Formula & Space group & System & Theory & Remark & Result \\
\hline
rhombohedral Sc3Pd4Ag & R-3m, No. 166 & tungsten substituting for scandium (W_{Sc}) (8-fold site), substituted fraction x = 1/12 & MS1 & - & density of states within about 0.4 eV of the Fermi level 0.582 states/eV per atom \\
cubic V2MoFe & Fm-3m, No. 225 & ruthenium substituting for iron (Ru_{Fe}), substituted fraction x = 1/8 & optB86b-vdW & - & density of states within about 0.4 eV of the Fermi level 0.824 states/eV per atom \\
orthorhombic Ni5Al & Pmmn, No. 59 & - & DFT (PBEsol) & - & density of states within about 0.4 eV of the Fermi level 1.322 states/eV per atom; spin polarisation near the Fermi level -24.99 %; shear modulus (Hill average) 92.68 GPa; Young's modulus (Hill average) 242.8 GPa; largest spin moment on one atom 0.266 μB; Poisson's ratio (Hill average) 0.310 \\
tetragonal CrRu2Co & P4/mmm, No. 123 & - & DFT (PBEsol) & - & density of states within about 0.4 eV of the Fermi level 1.122 states/eV per atom; largest spin moment on one atom 0.459 μB \\
hexagonal MnAl5 & P6322, No. 182 & neutral manganese vacancy (V_{Mn}), periodic cell with 36 atoms & DFT (r2SCAN) & - & density of states within about 0.4 eV of the Fermi level 0.424 states/eV per atom; spin polarisation near the Fermi level 3.15 %; net spin moment of the cell 8.582 μB; largest spin moment on one atom 2.439 μB \\
C14 Be2W & - & zirconium substituting for tungsten (Zr_{W}), substituted fraction x = 1/12 & hybrid DFT (HSE06) & - & density of states within about 0.4 eV of the Fermi level 0.223 states/eV per atom \\
SrNb6Sn6 & P6/mmm & neutral Sn vacancy (site 3 of 3), 26-atom cell & DFT (r2SCAN) & - & density of states within about 0.4 eV of the Fermi level 0.504 states/eV per atom \\
tetragonal La2CuZn4Al3 & P-4m2, No. 115 & cadmium substituting for aluminum (Cd_{Al}) (4-fold site), 16.7% Cd-doped & DFT (PBEsol) & - & density of states within about 0.4 eV of the Fermi level 0.521 states/eV per atom \\
trigonal Hf6CoP2 & P31m, No. 157 & - & hybrid DFT (HSE06) & - & density of states within about 0.4 eV of the Fermi level 0.468 states/eV per atom \\
hexagonal molybdenum mononitride (MoN) & P63/mmc, No. 194 & - & WC & - & density of states within about 0.4 eV of the Fermi level 0.418 states/eV per atom \\
trigonal HgGeSe & P3m1, No. 156 & gallium substituting for mercury (Ga_{Hg}), 25% Ga-doped & hybrid DFT (HSE06) & - & density of states within about 0.4 eV of the Fermi level 0.243 states/eV per atom \\
cubic Cu3AsS4 & P-43m, No. 215 & beryllium substituting for copper (Be_{Cu}), substituted fraction x = 1/12 & mBEEF & - & density of states within about 0.4 eV of the Fermi level 0.299 states/eV per atom \\
cubic ScCuZnAl & F-43m, No. 216 & - & DFT (r2SCAN) & - & density of states within about 0.4 eV of the Fermi level 0.281 states/eV per atom \\
cubic Ba2MgPtO6 & Fm-3m, No. 225 & neutral barium vacancy (V_{Ba}), periodic cell with 30 atoms & DFT (PBEsol) & - & density of states within about 0.4 eV of the Fermi level 0.698 states/eV per atom \\
Cu4Al3 & R-3 & Zn substituting for Cu (next to 7 Al and 7 Cu), 6.25% Zn & hybrid DFT (HSE06) & - & density of states within about 0.4 eV of the Fermi level 0.182 states/eV per atom \\
θ-tantalum nitride & - & chromium substituting for tantalum (Cr_{Ta}), substituted fraction x = 1/18 & hybrid DFT (HSE06) & doubtful: the cell isn't fully relaxed & density of states within about 0.4 eV of the Fermi level 0.077 states/eV per atom \\
copper molybdate-III & - & hydrogen substituting for oxygen (H_{O}) (next to 1 Cu and 2 Mo), 12.5% H-doped & DFT (PBEsol) & not the ground state; doubtful: the moment doesn't fit the electron count, so bands are partly filled on this k-mesh & density of states within about 0.4 eV of the Fermi level 0.292 states/eV per atom; spin polarisation near the Fermi level -41.71 %; net spin moment of the cell 0.895 μB; largest spin moment on one atom 0.380 μB \\
tetragonal Y2Au2Sn & P42/mnm, No. 136 & - & v2-sregTM & - & density of states within about 0.4 eV of the Fermi level 0.470 states/eV per atom \\
TaCr3S8 & R-3m & - & BEEF-vdW & - & density of states within about 0.4 eV of the Fermi level 0.512 states/eV per atom; spin polarisation near the Fermi level 80.20 %; largest spin moment on one atom 2.566 μB \\
orthorhombic La2Pd4AuSb3 & C222, No. 21 & - & DFT (r2SCAN) & - & density of states within about 0.4 eV of the Fermi level 0.419 states/eV per atom \\
tetragonal Hf2Pt9Bi & P4/mmm, No. 123 & - & r2SCAN+SOC & - & density of states within about 0.4 eV of the Fermi level 0.407 states/eV per atom \\
monoclinic Y3Ir7Ni2 & C2/m, No. 12 & - & DFT (r2SCAN) & - & density of states within about 0.4 eV of the Fermi level 0.766 states/eV per atom \\
Ag9Zn2Al & P4/mmm & - & DFT (LDA) & - & density of states within about 0.4 eV of the Fermi level 0.297 states/eV per atom \\
cubic TiTaWAl & F-43m, No. 216 & scandium substituting for titanium (Sc_{Ti}), substituted fraction x = 1/8 & BEEF-vdW & - & density of states within about 0.4 eV of the Fermi level 0.566 states/eV per atom \\
hexagonal Ru4Rh3Ni & P-6m2, No. 187 & iron substituting for rhodium (Fe_{Rh}) (next to 6 Rh and 6 Ru), 8.33% Fe-doped & DFT (r2SCAN) & - & density of states within about 0.4 eV of the Fermi level 1.071 states/eV per atom; spin polarisation near the Fermi level -7.68 %; largest spin moment on one atom 3.072 μB \\
orthorhombic Zr2TiN & Immm, No. 71 & neutral interstitial titanium (Ti_{i}), periodic cell with 36 atoms & hybrid DFT (HSE06) & - & density of states within about 0.4 eV of the Fermi level 0.504 states/eV per atom \\
Ti3Bi & C2 & neutral Bi-on-Ti antisite (14-fold site), 32-atom cell & DFT (r2SCAN) & - & density of states within about 0.4 eV of the Fermi level 0.938 states/eV per atom \\
MgCu5Ga2 & P4/mmm & neutral O interstitial, 32-atom cell & r2SCAN+D3(BJ) & - & density of states within about 0.4 eV of the Fermi level 0.249 states/eV per atom \\
hexagonal tungsten mononitride & P-6m2, No. 187 & titanium substituting for tungsten (Ti_{W}), substituted fraction x = 1/18 & DFT (r2SCAN) & - & density of states within about 0.4 eV of the Fermi level 0.481 states/eV per atom \\
triclinic Y21Se12Cl2 & P-1, No. 2 & mid pair & DFT (PBEsol) & - & density of states within about 0.4 eV of the Fermi level 0.724 states/eV per atom; interaction energy of the pair (negative for attraction) 0.048 eV \\
trigonal Ta2NbWS8 & P3m1, No. 156 & vanadium substituting for tantalum (site 2 of 2), substituted fraction x = 1/6 & r2SCAN+rVV10 & - & density of states within about 0.4 eV of the Fermi level 0.398 states/eV per atom; spin polarisation near the Fermi level -6.27 %; net spin moment of the cell 2.876 μB; largest spin moment on one atom 1.605 μB \\
hexagonal ordered ScSe0.5S0.5 & P63/mmc, No. 194 & neutral scandium vacancy (V_{Sc}), periodic cell with 32 atoms & HSE03 & doubtful: the average over energy may be far from the value at the Fermi level itself, and can even change the other way & density of states within about 0.4 eV of the Fermi level 0.343 states/eV per atom \\